When orthorhombic Pb4Ti2ZrSnO12 (space group Fmm2) is calculated with GGA-PBEsol, the highest Γ-point phonon frequency of the simulation cell is 807.5 cm^-1.
We ran r²SCAN on orthorhombic HfTa5Mo6 intermetallic (space group Immm) and found that its N(E) within ~0.4 eV of EF is 0.905 states/eV per atom.
We ran DFT-LDA on the (001) surface of Ca2MgO3 (space group Immm) (19.5 Å film) (remark: doubtful: it includes the strain energy of another functional's geometry) and found that its surface energy is 1.7 J/m^2.
When the (010) surface of La3Al3Si (space group Imm2) (11.0 Å film) is calculated with GGA-PBEsol, the surface energy is 1.2 J/m^2.
We ran HSE on a (001) film of iron(II) fluoride (approx. thickness 10 Å, H instead of the outermost F) and found that its magnetic moment is 1.3 μ_B/atom.
When Sb substituting for Co in trigonal cobalt aluminum silicide Co2AlSi2 (space group P-3m1) (1 out of 12) is calculated with SevenNet-0 (machine-learned potential), the energy of substitution is 3.4 eV.
We ran BEEF-vdW on S substituting for Te in trigonal HfPtSe2Te2 (space group P-3m1) (1 out of 8) and found that its N(E) within ~0.4 eV of EF is 0.183 states/eV per atom.
We ran r2SCAN+D3(BJ) on a neutral Sc vacancy (site 2 of 2) in Sc2SeS (space group R3m) (52-atom cell, from the pure elements) and found that its formation energy E_f is 2.1 eV.
We ran vdW-DF on tetragonal Fe5Ir4 intermetallic (space group I4/mmm) (remark: not the ground state) and found that its N(E) within ~0.4 eV of EF is 1.236 states/eV per atom, its DOS spin polarization near EF is -6.29 % and its largest single-site spin moment (m_max) is 2.561 Bohr magnetons.
We ran HSEsol on a (001)-oriented orthorhombic Ti5C4O surface (space group Immm) (7.6 Å thick film) and found that its computed electronic band gap is 0.0 eV.
When cubic TiAuCuIn intermetallic (space group F-43m) is calculated with HSE, the N(E) within ~0.2 eV of EF is 0.412 states/eV per atom and the mean Fermi speed is 5.016 10⁵ m/s.
We ran SOGGA11 on rhombohedral Ti3Ni4 intermetallic (space group R-3) and found that its N(E) within ~0.4 eV of EF is 0.988 states/eV per atom.
When a neutral Na vacancy in CsNaHgTe2 (space group C2/m) (30-atom cell) is calculated with r²SCAN, the mean outward displacement of first-shell atoms from the defect site is -0.025 Å and the maximum change in position of a host atom is 0.268 Å.
When I substituting for Cl in PbCO2Cl (space group C2/m) (1 in 8) is calculated with GW (G₀W₀@HSE06), the computed maximum gap around the Fermi energy is 5.324 eV and the computed E_gap (HOMO-LUMO) is 5.324 eV.
We ran HSE on a neutral Si-on-Hf antisite defect in hexagonal hafnium molybdenum silicide Hf2Mo3Si (space group P63/mmc) (periodic cell with 36 atoms) and found that its N(E) within ~0.4 eV of EF is 0.530 states/eV per atom.
When a neutral Sr vacancy defect (site 2 of 2) in rhombohedral strontium copper silicide Sr2CuSi (space group R3m) (periodic cell with 28 atoms) is calculated with HSE, the N(E) within ~0.4 eV of EF is 0.517 states/eV per atom.